{"compound": "Ag2SiSeS2", "space_group": "Cmc21", "method": "r2SCAN+rVV10", "bulk modulus K [GPa]": 56}
{"compound": "triclinic Ga₇Si₈AsO₂₈", "space_group": "P1", "method": "r²SCAN", "bulk modulus K [GPa]": 117}
{"compound": "orthorhombic Hf₃AlO", "space_group": "Cmcm", "method": "r2SCAN+rVV10", "bulk modulus K [GPa]": 163}
{"compound": "monoclinic ThP₂N₄", "space_group": "C2", "method": "r²SCAN", "bulk modulus K [GPa]": 117}
{"compound": "monoclinic cobalt metagermanate", "method": "r²SCAN", "bulk modulus K [GPa]": 135}
{"compound": "orthorhombic ZrSnS₃", "space_group": "Pnma", "method": "r²SCAN", "bulk modulus K [GPa]": 23}
{"compound": "tetragonal Nb₂Cu", "space_group": "I4/mmm", "method": "r²SCAN", "bulk modulus K [GPa]": 176}
{"compound": "orthorhombic KTb₂CuS₄", "space_group": "Cmcm", "method": "r2SCAN+rVV10", "bulk modulus K [GPa]": 61}